TmAl2Ge2 in P-3m1, (01-13) surface; r2SCAN; surface energy: 0.75 J/m2
Na3IrAu2Sn3(21-31) in P-62m, hexagonal; r2SCAN; surface energy: 0.68 J/m2
PbHfO4(110) in P2/c, monoclinic; r2SCAN; surface energy: 1.21 J/m2
Co2TaAl(211) in P4/mmm, tetragonal; r2SCAN; surface energy: 2.70 J/m2
NbS(001) in I4_1md, tetragonal; r²SCAN+rVV10; surface energy: 1.44 J/m2
Ga2Ge2O7(111) in C2/m, monoclinic; r2SCAN; surface energy: 0.88 J/m2
Sc5AsS6(2-21) in P-1, triclinic; r2SCAN; surface energy: 0.56 J/m2
Nb5NiGe3(11-22) in P6_3/mcm, hexagonal; r2SCAN; surface energy: 2.09 J/m2
ScHf2ZrN5(131) in Cmcm, orthorhombic; r2SCAN; surface energy: 1.84 J/m2
Hf4ReOs3(211) in Im-3m, cubic; r²SCAN+rVV10; surface energy: 3.49 J/m2
ordered IrSb1.5As1.5(10-11) in R-3, rhombohedral; r²SCAN+rVV10; surface energy: 1.31 J/m2
Ti3AlGeSi4(011) in Cmc2_1, orthorhombic; r2SCAN; surface energy: 1.70 J/m2
Zr3Ir3GaSi2(11-21) in P-62m, hexagonal; PBEsol; surface energy: 2.17 J/m2
YPt8Cu4 in I4/mmm, (100) surface; r2SCAN; surface energy: 1.59 J/m2
LaThC2 in R-3m, (10-17) surface; r²SCAN+rVV10; surface energy: 0.88 J/m2
skutterudite Sn3Ir2Se3(0001) in R-3, rhombohedral; r²SCAN+rVV10; surface energy: 1.19 J/m2
BaNi4O8(01-15) in R-3m, rhombohedral; r2SCAN (remark: may be polar); surface energy: 0.76 J/m2
LuFeB2(011) in Pnma, orthorhombic; r2SCAN; surface energy: 2.44 J/m2
BeReON2H(001) in Pm, monoclinic; r²SCAN+rVV10; surface energy: 0.72 J/m2
Ge2TeSe in R3m, (10-14) surface; r²SCAN+rVV10; surface energy: 0.35 J/m2
CsBaSr2Mg7Al9N16 in P1, (3-10) surface; r2SCAN (remark: may be polar); surface energy: 1.27 J/m2
IrSnSb(111) in F-43m, cubic; r2SCAN; surface energy: 0.59 J/m2
CsKSr2Mg8Al6Si2N16 in P2/m, (001) surface; r2SCAN (remark: may be polar); surface energy: 1.45 J/m2
PbLa7GaAl7O24 in P1, (012) surface; r2SCAN; surface energy: 1.57 J/m2